Computed values

When trigonal RhGe$_4$ (space group P3$_1$21, trigonal) is calculated with r²SCAN with the coupling to phonons, the linear specific heat coefficient at the r2SCAN level is 5.82 mJ/(mol K²).